Calculations on orthorhombic O4 Sn1 V1 (#65) with HSE06 (remark: the magnetic order is undecided) yield a magnetic moment per atom of 0.17 μ_B/atom.

Calculations on hexagonal Al1 C2 Cl1 Nb2 Sc2 (#187) with r2SCAN yield a magnetic moment per atom of 0.00 μ_B/atom.

Calculations on orthorhombic ordered Cu2Te2.5S0.5 (#59) with r2SCAN yield a magnetic moment per atom of 0.00 μ_B/atom.

With r2SCAN, we obtain for monoclinic Ag9 S8 Sr3 (#7) a magnetic moment per atom of 0.00 μ_B/atom.

Calculations on orthorhombic Be3 Ca1 O4 (#31) with r2SCAN yield a magnetic moment per atom of 0.00 μ_B/atom.

Calculations on orthorhombic Ag1 Cu1 S4 Si1 Zn1 (#33) with HSE06 yield a magnetic moment per atom of 0.00 μ_B/atom.

With r2SCAN, we obtain for monoclinic Cs2 La2 O10 Ti3 (#14) a magnetic moment per atom of 0.00 μ_B/atom.

Calculations on tetragonal Be1 Hf1 Pt5 (#123) with r2SCAN yield a magnetic moment per atom of 0.00 μ_B/atom.

Calculations on Ti8Sn15TeO48 (P1) with HSE06 yield a magnetic moment per atom of 0.00 μ_B/atom.

With r²SCAN+rVV10, we obtain for orthorhombic Cl5 Cs3 Cu1 Li1 (#62) a magnetic moment per atom of 0.00 μ_B/atom.

With r2SCAN, we obtain for hexagonal In3 N4 Ta9 (#193) a magnetic moment per atom of 0.00 μ_B/atom.

Calculations on trigonal Mg4 N4 Ti3 (#164) with r2SCAN yield a magnetic moment per atom of 0.00 μ_B/atom.

With r2SCAN, we obtain for orthorhombic Cu1 K1 S2 Se1 Zr1 (#63) a magnetic moment per atom of 0.00 μ_B/atom.

Calculations on LuWO4 (P2/c) with r²SCAN+U yield a magnetic moment per atom of 0.00 μ_B/atom.

With r²SCAN+rVV10, we obtain for ZnVO3F (Pca21) a magnetic moment per atom of 0.00 μ_B/atom.

With r2SCAN, we obtain for BaPa2O6 (C2/m) a magnetic moment per atom of 0.00 μ_B/atom.

Calculations on K3BiS3 (P213) with r²SCAN+rVV10 yield a magnetic moment per atom of 0.00 μ_B/atom.

With PBEsol, we obtain for rhombohedral Ag8 Cl48 Cu1 Rb15 Tb8 (#146) (remark: 4f moments left out) a magnetic moment per atom of 0.00 μ_B/atom.

With r²SCAN+rVV10, we obtain for Mg2HfTiN4 (C2/c) a magnetic moment per atom of 0.00 μ_B/atom.

Calculations on rhombohedral AlGeH3CO3 (#148) with r²SCAN+D4 yield a magnetic moment per atom of 0.00 μ_B/atom.

Calculations on Ti8Ge16O47Se (P1) with HSE06 yield a magnetic moment per atom of 0.00 μ_B/atom.

With r2SCAN, we obtain for trigonal Ca2 Hf7 O16 (#162) a magnetic moment per atom of 0.00 μ_B/atom.

Calculations on tetragonal Mg2 O7 Zn5 (#139) with HSE06 yield a magnetic moment per atom of 0.00 μ_B/atom.

Calculations on monoclinic Bi4 Ga5 O18 Rh3 (#3) with r2SCAN yield a magnetic moment per atom of 0.00 μ_B/atom.